ZrPd3Ge2 (Pmc2_1), bismuth-on-germanium substitution (Bi_Ge) (next to 8 Pd and 1 Zr), 1 out of 8 by rMS-RPBEl => density of states within about 0.4 eV of the Fermi level 0.548 states/eV per atom
V3Au2 (I4/mmm), (110) surface, 8.6 Å film by TM (remark: doubtful: it includes the strain energy of another functional's geometry) => surface energy 2.2 J/m²